Calculated properties

Ru atom dissolved interstitially in amorphous CaMgSi2O6, charge state q = +3, lowest-energy site per supercell, averaged over supercells by r²SCAN (remark: this method missed its lab check; a learned potential made the glass) => first-neighbour distance of the Ru atom 1.98 angstrom